Calculated properties

When SrBiFeNbO6 (R3) ((0001) in-plane biaxial strain of -0.75%) is calculated with rSCAN, the magnetic moment per atom is 0.40 μB per atom. When RuCo2Ni (Cm) (at 8 GPa) is calculated with PBEsol, the magnetic moment per atom is 0.62 μB per atom.